{"formula": "monoclinic ordered Hg0.5Zn0.5Se", "sg": "Cm", "xc": "Stillinger-Weber (force field)", "cell volume per atom [A^3/atom]": 25.3}
{"formula": "tetragonal NbRhNi2", "sg": "P4/mmm", "xc": "HISS", "cell volume per atom [A^3/atom]": 12.6}